Simulation summary

formula, space group, case, method, paramagnet's resistivity at 1200 K by DMFT [μΩ cm], paramagnet's Seebeck coefficient at 1200 K by DMFT [μV/K]
diiron silicide, P-3m1, "double counting: fixed, bands: r2scan, kelvin: 1200", "r2SCAN+DMFT at 1200 K with a fixed double counting, paramagnetic, with an assumed rate for phonons", 235, -37.2